DFT results

gaseous WCl5(OSiMe3)⁻, doublet, anion of: pentachloro(trimethylsiloxo)tungsten; ωB97X-D3(BJ); W partial atomic charge (Hirshfeld) 0.51 e; lowest Hirshfeld (stockholder) charge at any one chlorine centre -0.28 e; most positive stockholder (Hirshfeld) charge of any Cl atom -0.24 e; Hirshfeld fragment charge of the OTMS group -0.20 e; Hirshfeld ρ_s(W) 0.77; minimum stockholder (Hirshfeld) spin population at an individual Cl atom -0.01